r²SCAN+rVV10 with HSE06 band edges run on P63mc MgTe(10-10) on P-3m1 SrMg2As2(0001) finished: valence offset (film less substrate) = -0.920 eV, conduction offset (film less substrate) = 0.335 eV
r²SCAN+rVV10 with HSE06 band edges run on Pm-3m KTaO3(100) on Pm-3m SrTiO3(100) finished: valence offset (film less substrate) = -0.780 eV, conduction offset (film less substrate) = -0.686 eV
r²SCAN+rVV10 run on MgCl2(0001) [P-3m1]/ZnSiO3(100) [C2/c], fit 3 finished: work of separation = 0.338 J/m², shortest distance across = 2.53 Å, interface dipole = -0.676 eV
r²SCAN+rVV10 run on BaO(100) [Fm-3m]/LaTaO4(100) [P21/c] finished: work of separation = 1.21 J/m², shortest distance across = 2.31 Å, interface dipole = -1.64 eV